Simulation summary

* barium fluorapatite (Ba₅(PO₄)₃F): r²SCAN energy above the convex hull 0.0 meV per atom, E_coh 5.86 eV per atom, crystallographic density D_x 4.72 g/cm³